Computed values

- MgNiCu intermetallic (space group Imma, No. 74): r²SCAN ε2 at 0.5 eV excluding the intraband (Drude) term 85, ε2 at 0.75 eV excluding the intraband (Drude) term 45, ε2 at 1 eV excluding the intraband (Drude) term 31, ε2 at 1.25 eV excluding the intraband (Drude) term 30, ε2 at 1.5 eV excluding the intraband (Drude) term 25, ε2 at 2 eV excluding the intraband (Drude) term 17
- iron aluminum sulfide (FeAl2S4) (space group I-42m, No. 121): r²SCAN average partial charge on iron by Bader partitioning 1.09 e, average partial charge on aluminum by Bader partitioning 2.34 e, average partial charge on sulfur by Bader partitioning -1.44 e
- Gd (space group Cmme, No. 67): r²SCAN NN Gd–Gd separation 3.47 Å
- YAuPb (space group F-43m): r²SCAN second-order elastic constant C11 124 GPa, second-order elastic constant C12 58.1 GPa, second-order elastic constant C44 43.7 GPa